MoO3-II in P21/m, Nb substituting for Mo, 1 in 8 by rev-vdW-DF2 (remark: doubtful) -> total magnetic moment per cell 0.145 μ_B, maximum local spin moment 0.074 μ_B
Sr$_{2}$NbPbO$_{6}$ in No. 123 by MACE-MPA-0 (machine-learned potential) -> mean atomic volume 15.4 Å³/atom
CoNi$_{4}$Si$_{10}$ in No. 71, Zn$_{\mathrm{Ni}}$ (site 2 of 2), 1 out of 8 by PW91 (remark: doubtful: it includes the strain energy of another functional's geometry) -> energy of substitution 3.04 eV
VWSi4 in Cmmm, (010) surface, 11.7 Å film by DFT (PBEsol) -> surface formation energy 2.59 J/m^2